We ran r²SCAN+U on rhombohedral O3VZr (R3c) and found that its formation energy is -3.12 eV per atom.